Calculated properties

| crystal | space group | case | method | result |
|---|---|---|---|---|
| orthorhombic NiAu2CuSn2 | #71 | +1.5% uniaxial strain parallel to [001] | GGA-PBEsol | mean density of states in a window of roughly ±0.2 eV centred on E_F 0.425 states/eV per atom; strain energy 1.454 meV atom⁻¹; uniaxial normal stress (compression negative) 1.837 GPa |
| monoclinic ordered CuGaSe0.5S0.5Te | #5 | - | HISS | calculated lowest direct band-gap energy E_dir 1.818 eV |